Simulation summary

N on O's site in amorphous In-Ga-Zn oxide (In:Ga:Zn = 2:3:1)
functional: r2SCAN
remark: a learned potential made the glass; not checked against measurements, and a related check on crystals missed; a single hole may be bound too weakly
site-to-site standard deviation of the +1/0 thermodynamic transition level: 0.47 eV
site-to-site standard deviation of the 0/-1 thermodynamic transition level: 0.21 eV
site-to-site standard deviation of the charge transition level ε(+1/0) relative to the VBM: 0.42 eV
site-to-site standard deviation of the charge transition level ε(0/-1) relative to the VBM: 0.29 eV

adlayer of atomic Mo on Mo/N-terminated β-Mo2N(001), cell cross-section 1.08 nm^2
functional: optB88-vdW//rev-vdW-DF2
remark: not checked against measurements; the surface itself rearranges; lies above a mixture of thinner and denser layers in rev-vdW-DF2
E_f per adsorbate at 7.4 nm⁻² (average, referenced to bulk Mo): 0.96 eV

hafnium disilicide in Cmcm, interstitial Si
functional: RPBE + defect scattering theory
remark: not checked against measurements; another form has nearly the same energy
average residual resistivity per at.% over crystal directions, dilute limit: 52.8 μΩ cm per at.%

InGaZnO4 in the amorphous phase, In atom (bonded to 6 O; 2.66 Å from the defect) at interstitial H (charge +1; as a hydroxyl; nearest metals Zn at 2.4 Å, Zn at 2.5 Å, Zn at 2.5 Å, In at 2.7 Å and Ga at 2.9 Å)
functional: LAK on r²SCAN geometries
remark: such values missed their lab check, which had only other elements; a learned potential made the glass
¹¹⁵In quadrupole coupling C_Q (eQV_zz/h): -234 MHz

CF4 on an otherwise clean Ta(110) surface, not dissociated, surface concentration 0.81E14 cm-2
functional: rev-vdW-DF2
remark: the same calculation in r2SCAN+rVV10 missed its lab check; the program warned about an electronic state
adsorption energy (negative if bound): -0.13 eV

Hf(NMe2)4 adsorbed on Ru(0001), with a quarter layer of O in hcp hollows (2×2), coverage 0.99 per nm², intact
functional: r²SCAN+rVV10
shortest bond length between an N atom of the adsorbate and an Ru atom of the surface: 2.25 angstrom
shortest bond length between an Hf atom of the adsorbate and an O atom of the surface: 2.17 angstrom
largest Δr(Hf–N) upon adsorption: 0.340 angstrom
largest Δr(C–N) upon adsorption: 0.032 angstrom
largest Δr(C–H) upon adsorption: -0.010 angstrom

gaseous Ni(OAc)⁺, triplet, cation of: (acetato)nickel
functional: B2GP-PLYP-D3(BJ)//ωB97X-D3(BJ)
remark: the singlet is spin-contaminated, so the true gap may differ much
relative electronic energy of the singlet (triplet = 0): 0.41 eV

OH-terminated α-cristobalite SiO2(101) with 4.9 single Si-OH groups per nm², band of the scissor of NH2 bonded to Hf and N (one mode per cell) at the reacting site after the step O-HfCl3* + N2H4 → O-HfCl2(NHNH2)* + HCl (earlier: HfCl4 binds at O-H and loses Cl as HCl), supercell cross-section 1.6 nm²
functional: PBEsol
remark: such values missed their lab check in r2SCAN+rVV10; the product may have lower forms
ν̃_harm: 1566 cm⁻¹

D0a Cu3Al
functional: RPBE//rev-vdW-DF2
heat of formation: -0.19 eV/atom
observed: Cu3Al (phase not stated): formation enthalpy = -16.8 kcal/mol (298 K)

interstitial O in amorphous In-Ga oxide (In:Ga = 1:5), at a site where it rests at charge 0 as a peroxide ion, with O bonded to Ga at 1.89 Å, In at 2.19 Å, and O bonded to Ga at 1.92 Å, Ga at 1.99 Å
functional: HISS
remark: a learned potential made the glass; not checked against measurements, and a related check on crystals missed; one site in one model
(0/2-) charge transition level below the CBM: 1.75 eV
(0/2-) charge transition level above the VBM: 2.42 eV

NH2/NH-terminated β-Si3N4(0001) with 6.0 NH2 nm⁻² and 6.0 NH nm⁻², Al atom (in AlClH2N; bonded to N and Cl, and to 3 N of the surface) of the adsorbed product of the step N-AlMeCl* + NH3 → N-AlCl(NH2)* + CH4 (earlier: AlMe2Cl monomer binds at N-H and loses Me as CH4), θ = 0.67 nm⁻²
functional: r²SCAN ΔSCF on r²SCAN+rVV10 geometries
remark: not checked against measurements; the product may have lower forms
Al 2p3/2 BE shift from the vapor-phase Me2AlCl value for Al with bonds to 2 C and Cl: -2.85 eV
initial-state part of the Al 2p3/2 shift (relative to Al bonded to 2 C and Cl in gaseous AlMe2Cl): -1.44 eV
final-state (screening) part of the Al 2p3/2 shift (relative to Al bonded to 2 C and Cl in gaseous AlMe2Cl): -1.41 eV

cubic diindium trioxide, In vacancy defect, charge 0, spin 1/2, on the In site with 6 O at a mean 2.19 Å, about C2 symmetry, nucleus: O with 1 O at 1.31 Å and 1 In at 2.47 Å, with the most spin, mean of 2 alike
functional: r²SCAN on HSE06 geometries
remark: the sign means little, as η is near 1
¹⁷O quadrupolar coupling constant CQ: -14.1 MHz

ion-pair production in the gas phase (e + WBr4 → WBr3⁺ + Br⁻ + e)
functional: B2GP-PLYP-D3(BJ)//ωB97X-D3(BJ)
remark: not checked against measurements; a ground state's spin is unsure
minimum energy thermochemically required for the reaction at 0 K: 8.05 eV

amorphous Ta2O5 with 4.7 OH per nm², reaction O-H* + Ru(EtCp)2 → O-Ru(EtCp)* + EtCpH (Ru(EtCp)2 = bis(ethylcyclopentadienyl)ruthenium), 1.27 nm² cell, gas at 10 Pa
functional: transition-state theory on HSE06-D3(BJ)//r²SCAN+rVV10
remark: r2SCAN+rVV10 missed its lab check on sticking probabilities; one patch of a glass that a learned potential made; the slab has a lower form
Arrhenius activation energy of the reaction from the adsorbed state at 250 °C: 1.70 eV
common logarithm of the forward reaction rate coefficient (per second, from the adsorbed state) at 250 °C: -4.8
log10 of the rate constant of the reverse reaction in s⁻¹ at 250 °C: 11.8
log10 of the probability of reaction per gas-surface collision at 250 °C: -8.1

(2×1) Si(100) with one hydrogen atom chemisorbed on each atom of the surface dimers, etch step (*Si)2(*SiH)SiF + HF(g) + H2O(g) → (*Si)(*SiH)SiF2 + *SiH + H2O(g) (HF breaking the Si-Si back bond, with H2O as the proton's relay; biaxially strained by +2%), supercell cross-section 1.23 nm²
functional: HSE06-D3(BJ)//r²SCAN+rVV10 with a ωB97M-V cluster correction
remark: r2SCAN+rVV10 missed its lab check on barriers; a higher saddle may lie on the way; the saddle covers only part of the step
reaction barrier measured from the adsorbed initial state: 1.32 eV
transition-state energy minus the sum of the isolated reactant energies: 0.47 eV
energy barrier for the back reaction from the adsorbed product complex: 1.79 eV

4H-carborundum in P63mc, Ti incorporated on the Si sublattice neighboring a Si vacancy defect, 4H polytype, charge -3, spin 1/2, on the hexagonal site of Si and the quasi-cubic site of Si, about C1 symmetry, nucleus: Si with 4 C at 1.83 to 1.91 Å, 1.83 Å from the atom with the most spin, the lower in isotropic coupling's size of 2 such
functional: r²SCAN on HSE06 geometries
remark: the isotropic part lacks core polarization
Si-29 contact hyperfine constant: 30.2 MHz
anisotropic HF interaction constant b for ²⁹Si (defined by A∥ = a + 2b): 0.89 MHz

polar orthorhombic (Pca21) Hf0.5Zr0.5O2 with Si on 3.12% of the cation sites and uncompensated vacancies on 1.56% of the O sites, stress-free, one quasi-random Zr16Hf15SiO63 cell, single domain, axis 1 the long one and 3 along the polarization as counted from fluorite
functional: LDA
remark: not checked against measurements
elastic modulus C44: 86 GPa
elastic modulus C55: 92 GPa
elastic modulus C66: 121 GPa

amorphous indium gallium zinc oxide (In:Ga:Zn = 4:1:1 in atomic ratio) with interstitial oxygen, site whose relaxed q = 0 state is a peroxy group, bonds in Å: first O to Zn 2.01, In 2.21 and In 2.65, second O to In 2.20 and 2.26
functional: HISS
remark: a learned potential made the glass; not checked against measurements, and a related check on crystals missed; a single hole may be bound too weakly; one site in one model; includes a lasting rearrangement of the glass
effective electron–electron correlation energy U: -1.02 eV

surface-chlorinated monoclinic HfO2(-111) (Cl coverage: 9.2 atoms/nm²), reaction Hf(NMe2)4* → Hf vacancy + Hf(NMe2)4(g) at a top Hf atom (originally bonded to 4 O and 3 Cl), 1.31 nm^2 surface supercell
functional: rev-vdW-DF2//r²SCAN+rVV10
remark: not checked against measurements; a state may be metastable; includes the strain of a crowded layer; may include a rearrangement of the surface
E_des of the etch product: 0.81 eV

HfNi2Si2 in I4/mmm, r2SCAN structure
functional: PBEsol + Boltzmann transport with a constant mean free path
remark: not checked against measurements
orbital MR (B ⊥ I, Bλ = 100 T nm, three-axis average): 0.77 %
orbital MR (B ⊥ I, Bλ = 1000 T nm, three-axis average): 25 %
orbital Δρ∥/ρ0 averaged over three axes at Bℓ = 100 T·nm: 0.38 %
orbital Δρ∥/ρ0 averaged over three axes at Bℓ = 1000 T·nm: 16 %

perovskite cell of 8 SrTiO3 units with 4 of its strontium atoms replaced by barium, single SQS, fully relaxed, space group Cc, pseudocubic a ≤ b ≤ c
functional: PBEsol
remark: not checked against measurements
a-axis length: 3.937 angstrom
unit cell parameter b: 3.937 angstrom
c-axis length: 3.948 angstrom
formula-unit volume: 61.21 Å3
mean angle subtended at a shared anion by adjacent octahedral cations: 173.8 °
maximum angular distortion of the unit cell from 90°: 0.1 °

the gas-phase dissociative electron attachment e⁻ + P(SH)3 → P(SH)2 + SH⁻
functional: r²SCAN-D4//ωB97X-D3(BJ)
remark: not checked against measurements
minimum energy thermochemically required for the reaction at 0 K: 0.26 eV

NH2 adlayer on the Si-terminated WSi2(112) surface (tetragonal phase), cell cross-section 1.24 nm^2
functional: rev-vdW-DF2
work function Φ at 0.8 nm⁻²: 4.28 eV
average Bader charge per adsorbate at a coverage of 0.8 nm⁻²: -0.74 e

Ta(HF)NF2 on N-terminated ε-TaN(10-11)
functional: optB88-vdW//rev-vdW-DF2
remark: the same calculation in rev-vdW-DF2 missed its lab check; some starts fell apart, so it may be short-lived
ΔEf [Ta(s), HF(g), NH3(g), H2(g) reference]: -6.07 eV

amorphous In-Ga-Zn oxide (In:Ga:Zn = 1:1:2), Zn atom (bonded to 5 O at 1.97 to 2.29 Å), defect-free, quenched sample 6
functional: LAK on r²SCAN geometries
remark: such values missed their lab check; a learned potential made the glass
⁶⁷Zn quadrupolar coupling constant C_Q: 31.8 MHz

Rh in Fm-3m, I trapped at a vacancy, I next to 12 Rh
functional: r2SCAN
shortest I-Rh interatomic distance: 2.75 angstrom
off-center displacement of I from the vacancy at the nearest ideal Rh site: 0.00 angstrom

F-atom loss on electron ionization of gaseous PF2Br (products: PFBr⁺ + F + 2 e⁻)
functional: r²SCAN-D4//ωB97X-D3(BJ)
remark: not checked against measurements
minimum energy thermochemically required for the reaction at 0 K: 13.86 eV

pristine MgO(100), Si atom (bonded to 4 F, and to O of the surface) of intact adsorbed SiF4, θ = 0.71 nm⁻²
functional: r²SCAN+rVV10
silicon–fluorine bond length: 1.66 angstrom
interatomic distance of the Si-O bond (adsorbate to substrate): 1.64 angstrom
height h above the top non-H atom of the adsorbate-free slab: 1.8 angstrom

beta-gallium sesquioxide in C2/m, O vacancy defect neighboring H at an interstitial site, on O bonded to 3 Ga at 1.91 Å on average, magnetization 1 μB per cell at charge +2 and 0 μB per cell at charge +1, not the lowest-energy form at charge +2
functional: DD-r²SCAN
remark: one charge is never the lowest (negative U); the pair isn't bound at some charges; the host also self-traps holes; such values missed their lab check
vertical photoionisation energy for hole release from charge state +2: 2.20 eV

reaction Ti(CH3CH(CH3)O)3(NH2)* → Ti(CH3CH(CH3)O)2(NH2)* + CH3CH(CH3)O* on N/Ti-terminated TiN(100)
functional: RPBE//rev-vdW-DF2
remark: this method puts whole depositions too far uphill
surface reaction energy ΔE, each adsorbate in its own cell: 0.67 eV

amorphous Ga-Zn oxide (Ga:Zn = 1:1), O atom (bonded to 1 Ga and 3 Zn at 1.89 to 2.06 Å), defect-free, quenched sample 1
functional: HSE06 on r²SCAN geometries
remark: such values missed their lab check; a learned potential made the glass
¹⁷O quadrupole coupling C_Q (eQV_zz/h): 1.67 MHz

CoSi2(111) (bare, Si-Co-Si termination), Si atom (in Cl2Si; bonded to 2 Cl, and to Co and Si of the surface) of reacted SiHCl3 (split into Cl2Si (on Co and Si), H (on Si) and Cl (on Co and Si)), θ = 0.91 nm⁻²
functional: PBEsol ΔSCF on r²SCAN+rVV10 geometries
remark: not checked against measurements; other products may be lower
Si 2p3/2 core-level shift relative to Si bonded to H and 3 Cl in gas-phase SiHCl3, with the work function of the adsorbate-free surface added: -2.94 eV